Computed values

Q: What does B3LYP-D4/C-PCM give for the intermediate in the aqueous cleavage of the Si-C bond of Si(OH)3-CH2SiH3 (a cluster model of SiC or SiCO) by water (6 further explicit waters, in pure water, associative path; at this point: adduct)?
A: The Si-C distance (bond to the leaving group) is 1.870 Å.